r2SCAN+rVV10 run on OH-terminated α-cristobalite SiO₂(101) with 4.9 single Si-OH groups per nm², band of the Si-O stretch of OH bonded to Si (mixed with the motion of the slab's own bonds; the higher in wavenumber of 2 such; one mode per cell) at the reacting site after the step O-H* + Hf(MeCp)2Me(OMe) → O-Hf(MeCp)2(OMe)* + CH4, A_cell = 1.6 nm² (remark: not checked against measurements; the product may have lower forms) finished: infrared intensity (per cell, field normal to the surface) = 11 km/mol